Computed values

We ran PBEsol on HSE06 geometries on gold on the silicon site (Au_{Si}) in 3C-SiC (space group F-43m) (3C polytype, charge +2, spin 1/2, about C3v symmetry, nucleus: C with 3 Si at 1.88 to 1.91 Å and 1 Au at 2.09 Å, 3.45 Å from the atom with the most spin, mean of 3 alike) and found that its carbon-13 contact hyperfine coupling is 2.54 MHz, its ¹³C anisotropic hyperfine parameter b (A∥ = a + 2b) is 6.18 MHz and its ∫(ρ↑ − ρ↓) dV over the atom's Voronoi cell is 0.061 electrons.